Computed values

Within DFT-r2SCAN, Y7In in No. 225 is found to have an yttrium 4d density of states at the Fermi energy per eV per yttrium atom of 0.61, an indium 5s density of states at the Fermi energy per eV per indium atom of 0.005 and an indium 5p density of states at the Fermi energy per eV per indium atom of 0.28.
TiVWMo3 in No. 11 was studied in DFT-r2SCAN, where its enthalpy of formation equals -0.11 eV atom⁻¹.